DFT results

| crystal | symmetry | system | functional | remark | maximum displacement of a host atom from its unrelaxed position [Å] |
|---|---|---|---|---|---|
| Na₂LiIrCl₆ | R3 | Hᵢ[0], 40-atom simulation cell | r²SCAN | - | 0.854 |
| Fr2KNiF6 | I4/mmm | neutral H interstitial, 30-atom cell | GGA-PBEsol | - | 0.407 |
| Sn₃Ge₂Si₃ | Pmm2 | Cuᵢ[0], 32-atom simulation cell | r²SCAN | - | 0.046 |
| K₃CrO₈ | I-42m | Oᵢ[0], 24-atom simulation cell | r²SCAN | - | 0.287 |
| Rb₂CdCl₂Br₂ | I4/mmm | Cuᵢ[0], 35-atom simulation cell | r²SCAN | - | 0.530 |
| VW₇ | P4/mmm | Hᵢ[0], 32-atom simulation cell | r²SCAN | - | 0.072 |
| TlAlMo₂O₈ | P-3m1 | Tlᵢ[0], 36-atom simulation cell | r²SCAN | - | 0.100 |
| Cs₂Cu₃HfF₁₂ | R-3m | Csᵢ[0], 36-atom simulation cell | r²SCAN | not the ground state | 1.520 |
| AcOBr | P4/nmm | Acᵢ[0], 24-atom simulation cell | GGA-PBEsol | - | 0.656 |
| MgV2P2O10 | C2/m | neutral P interstitial, 30-atom cell | GGA-PBEsol | - | 0.727 |
| TaMo₁₅ | Pm-3m | Hᵢ[0], 32-atom simulation cell | r²SCAN | - | 0.077 |
| Al₅P₂Sb₃ | I-4m2 | Cuᵢ[0], 50-atom simulation cell | r²SCAN | - | 0.121 |
| HMnNiO3 | Cmc21 | neutral Li interstitial, 24-atom cell | r²SCAN | - | 0.249 |
| Sn₂Ge₂SSe₇ | Pm | Hᵢ[0], 24-atom simulation cell | r2SCAN+D3(BJ) | - | 0.538 |
| Al2NP | Pmn21 | neutral H interstitial, 32-atom cell | r²SCAN | - | 0.226 |
| KGeO6I | P312 | neutral I interstitial, 54-atom cell | r²SCAN | - | 0.677 |